compound; functional; work of separation [J/m²]; shortest distance across [Å]; interface dipole [eV]
Ba4Ta2O9(10-10)/ZnTe(110); r²SCAN+rVV10; 0.59; 1.92; -1.95
Nb2O5(111)/Sr3SiO(010); r²SCAN+rVV10; 1.97; 1.89; 2.42